First-principles data

Calculations on a Zn atom (bonded to 4 O at 1.94 to 2.03 Å) in amorphous oxide with a metal composition of In:Ga:Zn = 1:2:1 (defect-free, melt-quenched sample 5) with HSE06 on r2SCAN geometries (remark: such values missed their lab check; a learned potential made the glass) yield a ⁶⁷Zn NMR quadrupolar coupling parameter C_Q of 16.8 MHz.
Calculations on a Zn atom (bonded to 4 O; 3.96 Å from the defect) at an O vacancy with one H 2.2 Å away (charge -1; as H on metal; the missing O was bonded to 1 In and 2 Ga; the metals nearest to the vacant site are Ga at 1.0 Å, Ga at 1.8 Å, In at 2.7 Å, In at 3.0 Å and Zn at 3.4 Å) in amorphous In-Ga-Zn oxide (In:Ga:Zn = 2:1:1) with r²SCAN (remark: such values missed their lab check; a learned potential made the glass; metals trap two of the electrons, and in HSE06 such forms are almost never as stable as charge +1; the sign means little, as η is near 1) yield a ⁶⁷Zn NMR quadrupolar coupling parameter C_Q of -19.7 MHz and a quadrupolar asymmetry of 0.94.
With r²SCAN, we obtain for a Zn atom (bonded to 4 O; 3.97 Å from the defect) at an O vacancy holding one H (charge -1; as H on metal; the missing O was bonded to 1 In and 2 Zn; nearest metals Zn at 1.8 Å, In at 2.4 Å, Zn at 2.4 Å, In at 3.4 Å and Zn at 3.7 Å) in non-crystalline In-Zn oxide of metal composition In:Zn = 1:1 (remark: such values missed their lab check; a learned potential made the glass; it may ionize in a larger cell; metals trap two of the electrons, and in HSE06 such forms are almost never as stable as charge +1) a ⁶⁷Zn NMR quadrupolar coupling parameter C_Q of -24.8 MHz and a quadrupolar asymmetry of 0.80.
With LAK on r2SCAN geometries, we obtain for a Zn atom (bonded to 4 O; 1.92 Å from the defect) at an O vacancy (charge +2; the missing O was bonded to 4 Zn; nearest metals Zn at 1.9 Å, Zn at 2.1 Å, Zn at 2.4 Å, Zn at 3.0 Å and Zn at 3.3 Å) in non-crystalline Ga-Zn oxide of metal composition Ga:Zn = 1:2 (remark: such values missed their lab check; a learned potential made the glass) a ⁶⁷Zn NMR quadrupolar coupling parameter C_Q of 30.2 MHz.
With r²SCAN, we obtain for a Zn atom (bonded to 4 O at 1.87 to 2.14 Å) in amorphous In-Zn oxide (In:Zn = 2:1) (defect-free, quenched sample 3) (remark: such values missed their lab check; a learned potential made the glass) a ⁶⁷Zn NMR quadrupolar coupling parameter C_Q of 28.1 MHz and a quadrupolar asymmetry of 0.13.
Calculations on a Zn atom (bonded to 4 O; 3.93 Å from the defect) at an O vacancy holding two H (charge +2; as one H on metal and a hydroxyl; the missing O was bonded to 2 Ga and 2 Zn; nearest metals Ga at 1.7 Å, Ga at 2.3 Å, Zn at 2.4 Å, Zn at 2.5 Å and Ga at 3.5 Å) in non-crystalline Ga-Zn oxide of metal composition Ga:Zn = 2:1 with LAK on r2SCAN geometries (remark: such values missed their lab check; a learned potential made the glass) yield a ⁶⁷Zn NMR quadrupolar coupling parameter C_Q of 20.8 MHz.
Calculations on a Zn atom (bonded to 4 O; 2.45 Å from the defect) at interstitial H (charge +1; as a hydroxyl; nearest metals Zn at 2.4 Å, In at 2.7 Å, In at 2.7 Å, Zn at 2.9 Å and Zn at 3.0 Å) in amorphous oxide with a metal composition of In:Ga:Zn = 2:1:3 with LAK on r2SCAN geometries (remark: such values missed their lab check; a learned potential made the glass) yield a ⁶⁷Zn NMR quadrupolar coupling parameter C_Q of -23.1 MHz.
With r²SCAN, we obtain for a Zn atom (neighbours O at 1.94, 1.98, 2.04 and 2.18 Å; nearest metal In at 3.04 Å; 2.11 Å from the defect) at an O vacancy (charge +2; the missing O was bonded to 2 In, 1 Ga and 1 Zn; nearest metals Ga at 1.6 Å, Zn at 2.1 Å, In at 2.6 Å, In at 2.8 Å and Zn at 3.4 Å) in amorphous oxide with a metal composition of In:Ga:Zn = 2:1:2 (remark: such values missed their lab check; a learned potential made the glass; the sign means little, as η is near 1) a ⁶⁷Zn NMR quadrupolar coupling parameter C_Q of -18.0 MHz and a quadrupolar asymmetry of 0.98.
With r²SCAN, we obtain for a Zn atom (bonded to 4 O at 1.91 to 2.00 Å) in amorphous InGaZnO4 (cooled at 3 K/ps) (defect-free, quenched sample 6) (remark: such values missed their lab check; a learned potential made the glass) a ⁶⁷Zn NMR quadrupolar coupling parameter C_Q of -16.6 MHz and a quadrupolar asymmetry of 0.26.
Calculations on a Zn atom (bonded to 4 O at 1.88 to 2.02 Å) in non-crystalline In-Zn oxide of metal composition In:Zn = 1:5 (defect-free, melt-quenched sample 4) with r²SCAN (remark: such values missed their lab check; a learned potential made the glass) yield a ⁶⁷Zn NMR quadrupolar coupling parameter C_Q of -22.8 MHz and a quadrupolar asymmetry of 0.73.
With HSE06 on r2SCAN geometries, we obtain for a Zn atom (bonded to 4 O at 1.91 to 2.50 Å) in amorphous In-Ga-Zn oxide (In:Ga:Zn = 1:3:6) (defect-free, quenched sample 6) (remark: such values missed their lab check; a learned potential made the glass) a ⁶⁷Zn NMR quadrupolar coupling parameter C_Q of 37.0 MHz.
With HSE06 on r2SCAN geometries, we obtain for a Zn atom (bonded to 5 O at 1.99 to 2.19 Å) in amorphous oxide with a metal composition of In:Ga:Zn = 5:1:3 (defect-free, melt-quenched sample 6) (remark: such values missed their lab check; a learned potential made the glass) a ⁶⁷Zn NMR quadrupolar coupling parameter C_Q of 16.9 MHz.
With HSE06 on r2SCAN geometries, we obtain for a Zn atom (neighbours O at 1.92, 2.00 and 2.01 Å; H at 1.56 Å; nearest metal In at 2.89 Å; 1.56 Å from the defect) at interstitial H (charge -1; as H on metal; nearest metals Zn at 1.6 Å, In at 2.0 Å, Zn at 2.4 Å, Zn at 2.6 Å and Zn at 3.2 Å) in amorphous In-Ga-Zn oxide (In:Ga:Zn = 5:1:6) (remark: such values missed their lab check; a learned potential made the glass; usually not the lowest form at this charge; includes a lasting rearrangement of the glass) a ⁶⁷Zn NMR quadrupolar coupling parameter C_Q of -24.5 MHz and a quadrupolar asymmetry of 0.47.
Calculations on a Zn atom (bonded to 4 O; 3.53 Å from the defect) at an O vacancy holding one H (charge -1; as H on metal; the missing O was bonded to 1 In, 1 Ga and 2 Zn; nearest metals In at 2.0 Å, Zn at 2.0 Å, Zn at 2.1 Å, Ga at 2.2 Å and Zn at 3.4 Å) in amorphous oxide with a metal composition of In:Ga:Zn = 1:1:2 with r²SCAN (remark: such values missed their lab check; a learned potential made the glass; metals trap two of the electrons, and in HSE06 such forms are almost never as stable as charge +1; the sign means little, as η is near 1) yield a ⁶⁷Zn NMR quadrupolar coupling parameter C_Q of 12.1 MHz and a quadrupolar asymmetry of 0.99.
Calculations on a Zn atom (bonded to 4 O at 1.93 to 1.99 Å) in non-crystalline In-Zn oxide of metal composition In:Zn = 1:2 (defect-free, melt-quenched sample 6) with HSE06 on r2SCAN geometries (remark: such values missed their lab check; a learned potential made the glass) yield a ⁶⁷Zn NMR quadrupolar coupling parameter C_Q of 17.0 MHz.
Calculations on a Zn atom (bonded to 5 O at 1.93 to 2.36 Å) in non-crystalline In-Zn oxide of metal composition In:Zn = 5:1 (defect-free, melt-quenched sample 3) with HSE06 on r2SCAN geometries (remark: such values missed their lab check; a learned potential made the glass) yield a ⁶⁷Zn NMR quadrupolar coupling parameter C_Q of 17.7 MHz.